Calculated properties

When RbTlC$_4$O$_4$ (C2/m) is calculated with r²SCAN, the electronic permittivity by r2SCAN is 3.04.
When Na$_2$SiO$_3$ (Cmc2$_1$) is calculated with r²SCAN, the electronic permittivity by r2SCAN is 2.33.
When Ca$_7$Hg$_5$O$_6$Br$_{12}$ (Pm) is calculated with r²SCAN, the electronic permittivity by r2SCAN is 3.73.
When Cs$_3$NaO (P6$_3$/mmc) is calculated with r²SCAN, the electronic permittivity by r2SCAN is 8.92.
When Cs2CaSiO4 (I-4) is calculated with r²SCAN, the electronic permittivity by r2SCAN is 2.92.
When ScOCl (P4/nmm) is calculated with r²SCAN, the electronic permittivity by r2SCAN is 3.91.
When Tl$_2$MgCl$_2$F$_2$ (I4/mmm) is calculated with r²SCAN, the electronic permittivity by r2SCAN is 3.81.
We ran r²SCAN on P$_4$S$_5$ (P2$_1$/m) and found that its electronic permittivity by r2SCAN is 5.47.
We ran r²SCAN on Cs$_2$Pb$_2$O$_3$ (R3m) and found that its electronic permittivity by r2SCAN is 3.79.
When RbZn(CO3)F (P-6) is calculated with r²SCAN, the electronic permittivity by r2SCAN is 2.52.
We ran r²SCAN on orthorhombic Ca$_2$Si and found that its electronic permittivity by r2SCAN is 12.65.
We ran r²SCAN on BaC4O4 (I-4m2) and found that its electronic permittivity by r2SCAN is 2.76.
When KCuS (Pnma) is calculated with r²SCAN, the electronic permittivity by r2SCAN is 3.86.
We ran r²SCAN on SrSnSe$_2$ (P2$_1$/m) and found that its electronic permittivity by r2SCAN is 11.13.
We ran r²SCAN on AlO(OH) (Pmn21) and found that its electronic permittivity by r2SCAN is 3.00.
We ran r²SCAN on NaSrLaBr6 (P3) and found that its electronic permittivity by r2SCAN is 3.70.